1. InGaO3 (Cm, #8): GGA-PBE shortest distance from Ga to its first shell of neighbours 1.900 Å, longest distance from Ga to its first shell of neighbours 2.124 Å
2. CdAlGaS4 (I-4, #82), -1% (110) biaxial strain: GGA-PBEsol (remark: doubtful) shortest distance from Ga to its first shell of neighbours 2.297 Å, longest distance from Ga to its first shell of neighbours 2.303 Å
3. ordered In0.75Ga0.25N (C2/m, #12): GGA-PBEsol shortest distance from Ga to its first shell of neighbours 2.114 Å, longest distance from Ga to its first shell of neighbours 2.292 Å
4. GaAlAsP (Cm): r²SCAN shortest distance from Ga to its first shell of neighbours 2.361 Å, longest distance from Ga to its first shell of neighbours 2.455 Å
5. ordered In0.75Ga0.25S, sheet, strained +1% along both in-plane axes: GGA-PBEsol (remark: doubtful) shortest distance from Ga to its first shell of neighbours 2.360 Å
6. Li2SrGa2 (I4/mmm, #139), +2% (001) biaxial strain: GGA-PBEsol (remark: doubtful) shortest distance from Ga to its first shell of neighbours 2.411 Å
7. Ni3Ga4 (C2/m, #12): GGA-PBEsol shortest distance from Ga to its first shell of neighbours 2.388 Å, longest distance from Ga to its first shell of neighbours 2.528 Å
8. CuGa2Al3O8 (Cm, #8): GGA-PBEsol shortest distance from Ga to its first shell of neighbours 1.801 Å, longest distance from Ga to its first shell of neighbours 1.890 Å